Calculated properties

SG4 predicts that the (010) face of MgHgZnS3 (No. 44) (6.0 Å thick layer) (remark: doubtful: it includes the strain energy of another functional's geometry) has a γ_surf of 0.44 J m-2. r2SCAN+rVV10 gives the (110) surface of HfZrTi2N4 (P4mm) (11.0 Å film) a γ_surf of 1.71 J m-2. r2SCAN+SOC gives the (11-20) surface of IrPd5 (P-6m2) (6.8 Å film) (remark: doubtful: it includes the strain energy of another functional's geometry) a γ_surf of 1.86 J m-2. DFT (r2SCAN) gives the (010) face of MgScGa (No. 62) (8.7 Å thick layer) a γ_surf of 1.37 J m-2.